Computed values

Crystal, Space group, System, Functional, Remark, Result
ordered TiGe0.25Si1.75, "P4mm, No. 99", -, HSE12s+SOC, -, atomic volume 14 Å³/atom
MgIrNi2C (magnesium iridium nickel carbide), "P4/mmm, No. 123", -, PBEsol, -, "elastic stiffness c33 546.6 GPa; elastic stiffness c44 66.23 GPa; ħω_p (directional average) 3.733 eV; intraband plasma frequency ω_p (E ∥ ab) 3.422 eV; unscreened plasma frequency along c 4.287 eV; bulk resistivity × MFP, directional mean 12.82 10⁻¹⁶ Ω m²"
half-Heusler NbFeBi, -, -, PBEsol, -, B_0 164 GPa
intermetallic CaAl2La, "Fm-3m, No. 225", -, HSE06, -, computed band gap 0.0 eV
Ag3Tl2BiO6 (silver thallium bismuth oxide), "C2/m, No. 12", "(100) biaxial strain, ε = -0.8%", PET-OMAD-S (machine-learned potential), -, atomic volume 17 Å³/atom
Cu2ZnI4, I-42m, -, PET-MAD-S 1.6 (machine-learned potential), -, elastic stiffness c44 18.62 GPa; polycrystalline Poisson's ratio ν (Hill average) 0.279; aggregate compressional wave velocity V_P 2.759 km/s; v_t (polycrystal) 1.528 km/s; Debye temperature from elastic wave velocities 161.3 K
intermetallic CaZr2Ir2, "I4/mmm, No. 139", -, PBEsol, without LO-TO splitting, highest phonon wavenumber at q = 0 (without LO–TO splitting) 238 1/cm
intermetallic AuCu3Zn4, "P4/mmm, No. 123", shear strain of +1.5% between the [100] and [001] directions, PET-OMat-S (machine-learned potential), -, energy difference ΔE with respect to the unstrained lattice 0.603 meV per atom; τ 0.939 GPa